DFT results

compound & symmetry & case & theory & remark & substitutional energy [eV] \\
\hline
Th$_2$Al$_2$C$_3$ & Pnnm & Ba replacing Th, 1 out of 8 & PET-MAD-S 1.6 (machine-learned potential) & - & 3.13 \\
YScPd & P31m & In replacing Sc, 1 out of 9 & PBEsol & - & -0.87 \\
chalcopyrite AgAlSe$_2$ & - & Ga replacing Ag, 1 out of 8 & SG4 & - & 0.90 \\
CaYSn2 & P4/mmm & As substituting for Sn, 1 in 16 & WC & doubtful: it includes the strain energy of another functional's geometry & -0.37 \\
Mo$_7$Ag & C2/m & Au replacing Ag, 1 out of 4 & r2SCAN+SOC & doubtful: it includes the strain energy of another functional's geometry & -0.85 \\
Mg$_3$Sc$_4$Cu & P4/mmm & Cd replacing Mg (13-fold site), 1 out of 12 & r2SCAN+D3(BJ) & - & -0.64 \\
Hf$_2$Zn$_2$Ga & P4/mbm & Sn replacing Ga, 1 out of 6 & r2SCAN & - & 0.43 \\
ferroelectric LiTaO3 & R3c & Ru substituting for Li, 1 in 8 & PET-OMat-S (machine-learned potential) & - & 5.09 \\
TiNi$_2$Cu & Pmmn & Zr replacing Ti, 1 out of 8 & PBEsol & - & 0.20 \\
Zr3GeO8 & I-42m & La substituting for Zr (4-fold site), 1 in 6 & r2SCAN & doubtful & 3.27 \\
Ni & Fm-3m & substitutional In dopant, 1 out of 27 & PBEsol & - & 0.29 \\
Ta$_3$W$_3$C$_2$N$_4$ & P3m1 & Cl replacing N (site 3 of 4), 1 out of 16 & HSE06 & - & 6.62 \\
Ca$_2$Mg$_3$Ir & P6$_3$/mmc & La replacing Ca, 1 out of 12 & PBEsol & - & -0.14 \\
Ga$_4$Al$_2$N$_3$P$_3$ & P2 & Si replacing Al (site 1 of 2), 1 out of 8 & SevenNet-l3i5 (machine-learned potential) & - & 0.72 \\
rhombohedral graphite (C) & R-3m & substitutional Ge dopant, 1 out of 64 & rVV10 & - & 5.88 \\
SrZrO3 & Pnma & Bi substituting for Zr, 1 in 8 & optB88-vdW & doubtful: it includes the strain energy of another functional's geometry & 8.91 \\
Zr3CN2 & P-6m2 & O substituting for C, 1 in 6 & HSE06 & - & -4.40 \\
PdAg$_3$ & P6$_3$/mmc & Li replacing Ag, 1 out of 18 & r2SCAN+SOC & doubtful: it includes the strain energy of another functional's geometry & -0.56 \\
Ta$_8$Ge$_5$ & R-3m & Si replacing Ge (12-fold site), 1 out of 10 & r2SCAN & - & -0.41 \\
ordered Mg$_{0.625}$Zn$_{0.375}$ & C2/m & Sn replacing Zn (next to 8 Mg and 4 Zn), 1 out of 12 & PBEsol & doubtful & 0.09 \\
AuAg$_2$ & I4/mmm & Pt replacing Ag, 1 out of 18 & r2SCAN+SOC & doubtful & -0.06 \\
Mn$_2$CoO$_6$ & - & Fe replacing Mn in a sheet, 1 out of 8 & r2SCAN+rVV10 & - & 1.98 \\
alpha-Bi$_2$Te$_3$ & - & Ru replacing Bi, 1 out of 14 & PET-OMAD-S (machine-learned potential) & doubtful: it includes the strain energy of another functional's geometry & 1.18 \\
Ta$_2$VSi$_2$ & P4/mbm & Hf replacing vanadium, 1 out of 6 & LDA & doubtful: it includes the strain energy of another functional's geometry & -0.20 \\
AuGaTe$_2$ & P1 & I replacing Te (site 1 of 4), 1 out of 12 & LDA & doubtful: it includes the strain energy of another functional's geometry & -0.36 \\
Mg$_2$In$_9$Bi & P4/mmm & Cd replacing Mg, 1 out of 4 & vdW-DF2 & doubtful: it includes the strain energy of another functional's geometry & -0.04 \\
hexagonal YSi$_2$ & - & Be replacing Si, 1 out of 16 & WC & doubtful: it includes the strain energy of another functional's geometry & -0.63 \\
Pt$_2$Al$_3$ & P-3m1 & Zr replacing Al (6-fold site), 1 out of 18 & PBEsol & - & 1.12 \\
Hf$_3$Te & P1 & Se replacing Te, 1 out of 8 & GAM & doubtful: it includes the strain energy of another functional's geometry & -0.50 \\
TiRhCuAl & F-43m & Zn replacing Al, 1 out of 8 & OFR2 & doubtful: it includes the strain energy of another functional's geometry & 0.90 \\
Pd$_{13}$Te$_3$ & Fd-3m & Ni replacing Pd (next to 1 Te), 1 out of 26 & PET-OMat-S (machine-learned potential) & - & 0.49 \\
KNa$_2$SbCl$_6$ & R3 & Mg replacing Na (site 1 of 2), 1 out of 8 & PBEsol & - & 1.11 \\